Computed values

r2SCAN+rVV10 run on Ti2Ga2N (P-3m1) finished: volume = 13.5 Å³/atom
a fit to the RPA's screening (on r2SCAN's bands) run on orthorhombic zinc vanadium oxide (ZnV2O6) (Cmce) finished: inverse range of the screening = 1.35 Å⁻¹
r2SCAN+rVV10 run on Cs2Pt2In (R-3m) finished: volume = 42.4 Å³/atom
r2SCAN run on hexagonal Mg2ZnBN3 (P63/mmc) finished: formation energy = -0.88 eV/atom
r2SCAN run on Bi3IrO6 (Ia-3), (111) surface finished: surface energy = 0.29 J/m2
r2SCAN run on triclinic BaCa2(O2)3 (P-1) finished: shear modulus = 42 GPa, Young's modulus = 107 GPa
r2SCANh run on triclinic La8Ti7IrNb8O47F (P1) finished: magnetic moment = 0.00 μB/atom
r2SCAN run on rhombohedral Zr2CN (R-3m), dilute Cu dopant finished: heat of solution of Cu = 2.10 eV, heat of solution of Cu at saturation = 2.16 eV, change of volume by one atom of Cu = 10.7 Å³, excess of the heat at saturation over that from the element = 0.06 eV